[r2SCAN+rVV10] GaSnO2 (C2/m): formation energy = -1.7 eV atom⁻¹
[DFT-r2SCAN] CoTe (C2/m): bulk modulus B = 23 GPa